The reaction N2H4 → NH2* + NH2* (dissociative adsorption) on unpassivated Pt(111) surface (1.07 nm² slab cell) was studied in r²SCAN+rVV10 (remark: a structure isn't fully relaxed), where its TS bond length of the N–N bond that is cleaved equals 2.20 angstrom and its lower bound on the size of the imaginary frequency along the reaction coordinate at the TS equals 149 cm^-1.
Within harmonic transition-state theory on optB88-vdW//rev-vdW-DF2, the reaction Cu(hfac)2* → Cu(CF3C(O)CC(CF3)O)(hfac)* + H* on Al/Cu-terminated θ-CuAl2(101) (hfac: hexafluoroacetylacetonate) (remark: the same calculation in rev-vdW-DF2 missed its lab check on barriers; the surface itself rearranges; the barrier may be far too high, as the path may not begin at the reactant's lowest pose; it probably has a faster way to split) is found to have a log10 of the backward rate constant in site⁻¹ s⁻¹ at 300 °C and unit coverages of 4.6 and a log10 of the reactive sticking coefficient at 300 °C of 0.0.
H interstitial near the amorphous HfO₂/amorphous In₂O₃ interface (0.9 Å inside a-In₂O₃ from interface 1, coordinated by 1 O (q = +1) or 1 In (q = -1)) was studied in HISS (remark: one site in one model; shallow levels aren't counted), where its q for E_VBM ≤ EF ≤ E_CBM in a-In₂O₃ equals 1 e.
gaseous Ni(CO) (name: carbonylnickel) was studied in binary-encounter-Bethe (BEB) theory on G0W0 levels//ωB97X-D3(BJ) (remark: not checked against measurements), where its rate coefficient for ionization by electron impact (Maxwell–Boltzmann distribution, k_BT_e = 2 eV) equals 6.7e-16 m³/s, its rate coefficient for ionization by electron impact (Maxwell–Boltzmann distribution, k_BT_e = 3 eV) equals 3.4e-15 m³/s, its rate coefficient for ionization by electron impact (Maxwell–Boltzmann distribution, k_BT_e = 5 eV) equals 1.5e-14 m³/s and its rate coefficient for ionization by electron impact (Maxwell–Boltzmann distribution, k_BT_e = 10 eV) equals 6.1e-14 m³/s.